[rVV10] Zr2TiMoSe8 (C2/m), ultrathin sheet, 2 layers: cleavage energy Ecl = 0.5 J/m2